| crystal | space group | case | functional | remark | surface energy per unit area [J m-2] | experimental value |
|---|---|---|---|---|---|---|
| Ta3CN2 | Amm2 | (010) surface, 18.3 Å film | PET-OMAD-S (machine-learned potential) | - | 3.2 | - |
| anatase (TiO2) | - | (110) slab, 8.0 Å thick film | PBE+U | doubtful: it includes the strain energy of another functional's geometry | 1.4 | TiO2 (anatase, I41/amd): mean surface energy = 0.74 J/m² (anhydrous surface) |
| Al2AsBi (11-20) | P3m1 | 10.7 Å thick film | DFT (PBE) | - | 0.3 | - |
| InGdN2 (11-20) | R-3m | 7.0 Å thick film | PET-OMat-S (machine-learned potential) | - | 1.4 | - |
| BiZnK (100) | P4/nmm | 9.4 Å thick film | DFT-LDA | doubtful: it includes the strain energy of another functional's geometry | 0.4 | - |
| Ga5As4Sb (010) | Cm | 6.1 Å thick film | PET-OMAD-S+D3(BJ) (machine-learned potential) | - | 0.9 | - |
| AgMo (010) | P21/m | 10.2 Å thick film | r2SCAN+SOC | doubtful: it includes the strain energy of another functional's geometry | 1.9 | - |
| AuCu2 | P-3m1 | (11-20) surface, 4.1 Å film | PBE+D3(BJ) | doubtful: it includes the strain energy of another functional's geometry | 1.9 | - |
| ZnMg5O6 (100) | C2/m | 4.5 Å thick film | DFT (PBE) | - | 2.2 | - |
| MnFeB8 | P2/m | (110) surface, 5.0 Å film | DFT (PBE) | - | 1.8 | - |
| 3C-Ag (001) | - | 10.4 Å thick film | DFT (PBE) | - | 0.8 | Ag (Fm-3m): mean surface energy = 1.14 J/m² (crystal-vapour) |
| FeCo (110) | Pm-3m | 11.7 Å thick film | PET-OMat-S (machine-learned potential) | - | 2.3 | - |
| AlGaP2 (11-20) | P3m1 | 5.8 Å thick film | PET-MAD-S 1.6 (machine-learned potential) | - | 0.9 | - |
| PtCdPb | F-43m | (110) surface, 6.9 Å film | DFT (PBEsol) | - | 0.8 | - |
| InTlSe2 (101) | I4/mcm | 7.6 Å thick film | DFT-LDA | - | 0.6 | - |
| sphalerite-type CdTe (110) | - | 9.2 Å thick film | DFT (PBEsol) | - | 0.3 | - |
| tetragonal ZrO2 (100) | - | 9.1 Å thick film | DFT-LDA | - | 1.8 | ZrO2 (tetragonal, P42/nmc): mean surface energy = 0.9 J/m² (nanostructure, surface enthalpy, nanocrystalline samples, area from XRD crystallite size, oxide melt solution calorimetry) |
| L12 Au3Pt (111) | - | 9.3 Å thick film | SevenNet-l3i5 (machine-learned potential) | - | 1.0 | - |
| Al5P2As3 (100) | Imm2 | 5.9 Å thick film | PET-OMat-S (machine-learned potential) | - | 0.8 | - |
| Pb5Se3Te2 (100) | C2/m | 12.7 Å thick film | DFT-LDA | doubtful: it includes the strain energy of another functional's geometry | 0.5 | - |
| Co2Fe (001) | Cmcm | 10.2 Å thick film | EAM (force field) | - | 1.8 | - |
| CuPt-ordered AlGaAs2 (11-20) | R3m | 12.2 Å thick film | PBE+D3(BJ) | doubtful: it includes the strain energy of another functional's geometry | 0.9 | - |
| AlB2N3 | I-4m2 | (100) surface, 4.1 Å film | SevenNet-0 (machine-learned potential) | - | 1.9 | - |
| Be2Na2O3 (001) | P21/c | 9.8 Å thick film | r2SCAN+D3(BJ) | - | 1.2 | - |
| TiGeSi | C2/c | (001) surface, 10.7 Å film | RPBE | doubtful: it includes the strain energy of another functional's geometry | 1.4 | - |
| rock-salt SnSe | Fm-3m | (001) surface, 6.0 Å film | LAK | doubtful: it includes the strain energy of another functional's geometry | 0.0 | - |
| zinc-blende InP | F-43m | (110) surface, 16.6 Å film | r2SCAN meta-GGA | - | 0.7 | surface energy = 0.86 J/m² (single crystal, (110) face, indentation bend fracture) |
| Mg3Zn2O5 | C2/m | (100) surface, 4.3 Å film | SevenNet-0 (machine-learned potential) | - | 2.2 | - |
| GaTlPAs (11-20) | P3m1 | 6.1 Å thick film | DFT (PBEsol) | - | 0.4 | - |
| CoWP | Pnma | (001) surface, 13.4 Å film | PET-OMAD-S (machine-learned potential) | - | 2.6 | - |
| B1 SrO (001) | - | 7.7 Å thick film | DFT (PBEsol) | - | 0.6 | - |
| hcp Tb (0001) | - | 5.6 Å thick film | PET-OMat-S (machine-learned potential) | - | 0.8 | - |